{"formula": "Au1 Bi3 Ni1", "sg": "P2_1/m", "case": "shear strain of +4.5% between the [010] and [001] directions", "xc": "mBEEF", "computed band gap [eV]": 0.00}
{"formula": "Be1 S1 Te3 Zn3", "sg": "R3m", "xc": "optB88-vdW", "energy of formation [eV per atom]": -0.52}
{"formula": "Al1 As1 P3 Sb3", "sg": "Amm2", "xc": "PET-MAD-S 1.6 (machine-learned potential)", "remark": "doubtful: it relaxed to a cell whose proportions differ from the given one's by over 8%", "bulk modulus [GPa]": 42}
{"formula": "Ba2NiSeO6", "sg": "Fm-3m", "xc": "r²SCAN", "remark": "not the ground state", "volume [Å³ per atom]": 12.5}
{"formula": "S4 Se1 Te1 Zn6", "sg": "P3m1", "xc": "r²SCAN", "remark": "without LO-TO splitting", "top optical phonon [cm⁻¹]": 336}
{"formula": "K1 Pb2 Rb1 Sb2", "sg": "P4mm", "xc": "vdW-DF-cx", "density of states within about 0.2 eV of the Fermi level [states/eV per atom]": 0.346}
{"formula": "SrAg2S2", "sg": "P-3m1", "xc": "r²SCAN", "computed band gap [eV]": 1.26}
{"formula": "Heusler FeCo2Ge", "sg": "Fm-3m", "case": "+1.6% uniaxial strain along [111], other dimensions held", "xc": "MS0", "computed band gap [eV]": 0.00}
{"formula": "L12 TiPd3", "xc": "r²SCAN", "resistivity at 300 K [μΩ cm]": 12.9}
{"formula": "Cl6 Cs1 Ga1 Pb1", "sg": "P312", "xc": "mBJ", "computed smallest direct gap [eV]": 4.837}
{"formula": "Cu1 In2 Li1 Se1 Te3", "sg": "Cm", "xc": "PET-OMat-S (machine-learned potential)", "transverse speed of sound in a polycrystal [km/s]": 1.745, "elastic Debye temperature [K]": 185.3}
{"formula": "HgZn3Se4", "sg": "P-43m", "case": "on the lattice of HgZn3S4", "xc": "r²SCAN", "mean distance to the nearest neighbour [Å]": 2.371, "mean distance from the Se site to its 4 nearest neighbours [Å]": 2.393}
{"formula": "Ca1 Ir1 Ni1 P2", "sg": "I-4m2", "xc": "MACE-MPA-0 (machine-learned potential)", "lowest optical phonon at the zone centre (negative if imaginary) [cm⁻¹]": 63.65}
{"formula": "LaSi2", "sg": "I41/amd", "case": "on the lattice of YSi2", "xc": "PBEsol+SOC", "density of states within about 0.2 eV of the Fermi level [states/eV per atom]": 0.425}
{"formula": "As3 Cu4 Hg4 P1", "sg": "I4mm", "xc": "HISS", "density of states within about 0.4 eV of the Fermi level [states/eV per atom]": 0.247}
{"formula": "As1 K1 Li1 Rb1", "sg": "P2_1/m", "xc": "GGA-PBEsol", "bulk modulus [GPa]": 17}